r²SCAN gives a (001)-oriented SnPt7Si2 surface in I4/mmm, no. 139 a r2SCAN E_ads(H2S, molecular) of -0.94 eV.

r²SCAN gives a (101)-oriented fct iron platinum surface a r2SCAN E_ads(H2S, molecular) of -0.53 eV.

r²SCAN gives a (110)-oriented Zn3Pd2Ba surface in Cmcm, no. 63 a r2SCAN E_ads(H2S, molecular) of -0.75 eV.

r²SCAN predicts that a (112)-oriented In5PdDy surface in P4/mmm, no. 123 has a r2SCAN E_ads(H2S, molecular) of -0.67 eV.

r²SCAN gives a (0001)-oriented Pd7Sr3B2 surface in R-3m, no. 166 a r2SCAN E_ads(H2S, molecular) of -0.69 eV.

r²SCAN predicts that a (100)-oriented RuNi5Sc6 surface in Cmmm, no. 65 has a r2SCAN E_ads(H2S, molecular) of -0.78 eV.

r²SCAN gives the (121) surface of FePt4 in I4/m a r2SCAN E_ads(H2S, molecular) of -0.93 eV.

r²SCAN predicts that a (102)-oriented CuPt2 surface in Pnma, no. 62 has a r2SCAN E_ads(H2S, molecular) of -0.92 eV.

r²SCAN gives a (0001)-oriented GaIn2Pd2 surface in P-3m1, no. 164 a r2SCAN E_ads(H2S, molecular) of -0.24 eV.

r²SCAN gives the (10-10) surface of stumpflite (PtSb) a r2SCAN E_ads(H2S, molecular) of -0.15 eV.

r²SCAN gives the (11-21) surface of SrPd2Ga3 in P6/mmm a r2SCAN E_ads(H2S, molecular) of -0.51 eV.

r²SCAN gives a (11-20)-oriented GaNi3Nb2 surface in P63/mmc, no. 194 a r2SCAN E_ads(H2S, molecular) of -0.99 eV.

r²SCAN gives a (112)-oriented Ga5PdTh surface in P4/mmm, no. 123 a r2SCAN E_ads(H2S, molecular) of -0.65 eV.

r²SCAN gives a (101)-oriented GaPd2La surface in Pnma, no. 62 a r2SCAN E_ads(H2S, molecular) of -0.73 eV.

r²SCAN predicts that a (301)-oriented BiPd8 surface in I4/mmm, no. 139 has a r2SCAN E_ads(H2S, molecular) of -0.82 eV.

r²SCAN predicts that a (100)-oriented Bi2Pd2Ba surface in P21/m, no. 11 has a r2SCAN E_ads(H2S, molecular) of -0.71 eV.